| compound | space group | theory | N(E) within ~0.2 eV of EF [states/eV per atom] |
|---|---|---|---|
| Ti4AgZn | P4/mmm | HSE06 | 0.431 |